- monoclinic AlInN4SnZn (space group Pc): r2SCAN shear elastic modulus 79 GPa, modulus of elasticity in tension 204 GPa
- monoclinic Co6NbTe3 (space group P2_1/m): r2SCAN (remark: the magnetic order is undecided) maximum atomic magnetic moment μ_max 1.84 μ_B, saturation magnetization 0.20 T, magnitude of the spin polarization at the Fermi level 4 %
- hexagonal Ba2NbNiO6 (space group P6_3/mmc): r²SCAN+U calculated density 6.53 g/cm³, decomposition energy (negative if stable) 19 meV per atom
- BaWS4 (space group Pnma): a fit to the RPA's screening (on r²SCAN's bands) inverse range of the dielectric screening 1.21 Å⁻¹
- Ag5BiF8 (space group I-4m2), (110) surface: r2SCAN (remark: may be polar) surface formation energy 0.5 J m-2
- orthorhombic CaCo2Ru2Si4SrTb2 (space group P222_1): r2SCAN calculated density 6.03 g/cm³, density of states at the Fermi energy 0.533 per eV per atom
- calcite-type InBO3 (space group R-3c): r2SCAN average surface energy γ_avg of the Wulff particle 1.00 J m-2, area fraction of the dominant facet family in the Wulff shape 75 %, flatness of the crystal's equilibrium form 1.34, elongation of the equilibrium crystal habit 1, equilibrium crystal shape (ECS) sphericity Ψ 0.88, energy of formation for a particle 5 nanometres in size -2.198 eV atom⁻¹
- chalcopyrite As2SiZn: HSE06+D3 calculated VBM–CBM gap 1.7 eV; vs observed: band gap 1.7 eV (chalcopyrite, 300 K, direct)